DFT results

Task: estimate the DFT (r2SCAN) result for intermetallic Mg4Ru (I4/m, no. 87).
Answer: unscreened free-carrier plasma energy ħω_p 3.97 eV, lowest bare plasma energy over all polarisations 3.58 eV, position of the lowest plasmon resonance 11.93 eV, α_s (opaque sample) 44 %, visible light transmittance of a 10 nm film 25 % and spectral width of the hyperbolic regime 0.00 eV